First-principles data

compound	space group	theory	remark	(ħω_p)² [eV²]
L12 MgAg3	-	r²SCAN	not checked against measurements	80.2
cubic LiPt7	Fm-3m, cubic	PBEsol	not checked against measurements	49.8